DFT results

| formula | space group | system | functional | remark | result | expt. |
|---|---|---|---|---|---|---|
| Ta5Si3 (pentatantalum trisilicide) | Fmmm, No. 69 | - | WC | - | D(E) averaged from about 0.4 eV below to about 0.4 eV above E_F 0.371 states/eV per atom | - |
| TaVSi2As2 | P4mm, No. 99 | W replacing vanadium, 1-in-4 replacement | r²SCAN | - | D(E) averaged from about 0.4 eV below to about 0.4 eV above E_F 0.244 states/eV per atom | - |
| ordered HgS0.6Se0.4 | C2, No. 5 | (100) facet, 4.7 Å thick | HISS+SOC | - | calculated direct band gap 3.331 eV | - |
| CoPt2Al | P4/mmm | - | PBEsol+DMFT | - | largest lasting magnetic moment of any d shell in the paramagnetic regime 1.677 Bohr magnetons; max. instantaneous d moment 1.895 Bohr magnetons | - |
| Ta6Mo2W3Co | Immm, No. 71 | - | HSE06 | - | formation energy per atom -0.08 eV per atom | - |
| Co5Ga4Al | P4/mmm | - | GGA-PBEsol | - | mean atomic volume 11.4 Å^3/atom | - |
| Ca2MnO3 | Immm, No. 71 | - | GGA-PBEsol | - | bulk elastic modulus 128 GPa | - |
| MnB4 (manganese tetraboride) | Pnnm, No. 58 | (010) facet, 13.3 Å thick | GGA-PBEsol | - | work function 5.86 eV | - |
| In2Al2NP3 | P3m1, No. 156 | (11-20) facet, 9.6 Å thick | r2SCAN+D4 | doubtful: it includes the strain energy of another functional's geometry | surface energy σ 0.82 J m-2 | - |
| ordered Ga0.625Al0.375P0.25As0.75 | Pm, No. 6 | neutral Ga vacancy (site 2 of 5), 32-atom supercell, referenced to the pure elements | PET-OMat-S+D3(BJ) (machine-learned potential) | - | formation energy 3.26 eV | - |
| ordered Ta0.4Nb0.6Ru | P2/m, No. 10 | neutral Ta vacancy, 30-atom supercell | HSE06 | - | D(E) averaged from about 0.4 eV below to about 0.4 eV above E_F 0.482 states/eV per atom | - |
| Fe3N2 | Pnma, No. 62 | - | r²SCAN | - | formation energy per atom 0.12 eV per atom | - |
| Co2Ni3Al3 | Amm2 | - | GGA-PBEsol | - | mean Ni–neighbor distance (8 nearest neighbors) 2.478 angstrom | - |
| B6P5N | P-62m, No. 189 | - | rev-vdW-DF2 | - | mean atomic volume 15.7 Å^3/atom | - |
| Ta2RuPt | I4/mmm | Mo substituting for Ru, 1 in 8 | r2SCAN+rVV10 | - | D(E) averaged from about 0.4 eV below to about 0.4 eV above E_F 0.721 states/eV per atom | - |
| In3Se4 | R-3m, No. 166 | Mn replacing In (3-fold site), 1-in-12 replacement | r2SCAN+D3(BJ) | - | D(E) averaged from about 0.4 eV below to about 0.4 eV above E_F 0.135 states/eV per atom; degree of spin polarisation around E_F -2.43 %; total magnetization of the cell 4.95 Bohr magnetons; maximum local spin moment 4.428 Bohr magnetons | - |
| Y2Pd3AgAl4 | P-4m2, No. 115 | neutral Pd vacancy (4-fold site), 30-atom supercell, referenced to the pure elements | AM05 | doubtful: it includes the strain energy of another functional's geometry | formation energy 2.42 eV | - |
| cubic barium zirconate | - | Mg replacing Ba, 1-in-8 replacement | LDA | - | calculated width of the largest electronic gap close to E_F 3.385 eV; calculated occupied-unoccupied gap 3.385 eV | undoped BaZrO3 (cubic perovskite, Pm-3m): band gap 5.3 eV |
| Ga3Al3P5As | P2, No. 3 | neutral As-on-P antisite (site 3 of 3), 24-atom supercell | r²SCAN | - | average displacement of first-nearest-neighbor atoms away from the defect site 0.054 angstrom; largest displacement magnitude among host-lattice atoms 0.059 angstrom | - |
| BaMnFeP2 | I-4m2, No. 119 | (100) facet, 5.7 Å thick | r2SCAN+rVV10 | - | D(E) averaged from about 0.2 eV below to about 0.2 eV above E_F 0.517 states/eV per atom; degree of spin polarisation around E_F 34.67 %; maximum local spin moment 3.315 Bohr magnetons | - |
| LaZrNi8B2 | P6/mmm, No. 191 | neutral Zr-on-Ni antisite (6-fold site), 36-atom supercell | r²SCAN | - | D(E) averaged from about 0.4 eV below to about 0.4 eV above E_F 0.542 states/eV per atom | - |
| Rb2MgCl2Br2 | I4/mmm | - | SevenNet-0+D3(BJ) (machine-learned potential) | - | formation energy per atom -2.05 eV per atom | - |
| PdFe2Cu2Ni2 | P-1, No. 2 | - | r²SCAN | - | net magnetization 1.09 μ_B/atom | - |
| Nb4GaC2P | P-6m2 | - | HSE06 | - | calculated energy band gap 0.00 eV | - |
| VBiO3 | Pnma, No. 62 | (100) facet, 8.4 Å thick | HSE06 | - | net magnetization 0.40 μ_B/atom | - |
| Ca4Zr3TaN8 | R-3m | As substituting for N (next to 3 Ca and 3 Zr), 1 in 16 | r2SCAN+D3(BJ) | - | substitutional energy 4.08 eV | - |
| ordered GeSe0.5Te0.5 | R3m, No. 160 | (11-20) facet, 8.2 Å thick | GGA-PBEsol | - | valence band maximum below the vacuum level 4.72 eV | - |
| Ta6Mo | R-3m | W substituting for Ta (next to 3 Mo and 11 Ta), 1 in 24 | GGA-PBEsol | - | substitutional energy -0.01 eV | - |
| Co4Pt5Ni4 | I4/m | (100) surface, 9.4 Å film | GGA-PBEsol | - | surface energy σ 2.87 J m-2 | - |
| ordered In0.5Ga1.5NAs | Cm, No. 8 | (010) facet, 9.0 Å thick | HSE03 | - | calculated direct band gap 0.432 eV | - |
| rhombohedral barium bismuthate | R-3, No. 148 | - | r²SCAN | - | calculated width of the largest electronic gap close to E_F 0.370 eV; calculated occupied-unoccupied gap 0.370 eV | - |
| Mn2Ge | P6_3/mmc, No. 194 | Sb replacing Ge, 1-in-12 replacement | GGA-PBEsol | - | substitutional energy 1.00 eV | - |